Calculated properties

Nb6PdGa [Pm-3] by DFT (r2SCAN) -> ħω_p (minimum over directions) 3.47 eV, plasma frequency maximized over polarization directions 3.47 eV, Drude plasma frequency for E ∥ a 3.47 eV, b-axis plasma frequency 3.47 eV, plasma frequency along the c axis 3.47 eV, Fermi velocity (RMS average) 2.62 10⁵ m/s
NbNiSi [Pnma] by DFT (r2SCAN) -> ħω_p (minimum over directions) 2.18 eV, plasma frequency maximized over polarization directions 2.93 eV, Drude plasma frequency for E ∥ a 2.93 eV, b-axis plasma frequency 2.18 eV, plasma frequency along the c axis 2.65 eV, Fermi velocity (RMS average) 2.34 10⁵ m/s
Co2CuGe2 [Pmma] by DFT (r2SCAN) -> ħω_p (minimum over directions) 3.03 eV, plasma frequency maximized over polarization directions 6.41 eV, Drude plasma frequency for E ∥ a 4.09 eV, b-axis plasma frequency 6.41 eV, plasma frequency along the c axis 3.03 eV, Fermi velocity (RMS average) 5.13 10⁵ m/s
Ta2N (ditantalum nitride) [P-31m] by r²SCAN+rVV10 -> ħω_p (minimum over directions) 3.27 eV, plasma frequency maximized over polarization directions 5.19 eV, Drude plasma frequency for E ∥ a 3.27 eV, b-axis plasma frequency 3.27 eV, plasma frequency along the c axis 5.19 eV, Fermi velocity (RMS average) 5.30 10⁵ m/s
Ta3WTe2S6 [Imm2] by DFT (r2SCAN) -> ħω_p (minimum over directions) 0.54 eV, plasma frequency maximized over polarization directions 2.77 eV, Drude plasma frequency for E ∥ a 2.42 eV, b-axis plasma frequency 0.54 eV, plasma frequency along the c axis 2.77 eV, Fermi velocity (RMS average) 2.57 10⁵ m/s
Nd6Zn5 [Immm] by DFT (r2SCAN) -> ħω_p (minimum over directions) 2.78 eV, plasma frequency maximized over polarization directions 3.00 eV, Drude plasma frequency for E ∥ a 3.00 eV, b-axis plasma frequency 2.93 eV, plasma frequency along the c axis 2.78 eV, Fermi velocity (RMS average) 2.93 10⁵ m/s
Hf3Si2 [P4/mbm] by DFT (r2SCAN) -> ħω_p (minimum over directions) 3.28 eV, plasma frequency maximized over polarization directions 4.05 eV, Drude plasma frequency for E ∥ a 3.28 eV, b-axis plasma frequency 3.28 eV, plasma frequency along the c axis 4.05 eV, Fermi velocity (RMS average) 3.65 10⁵ m/s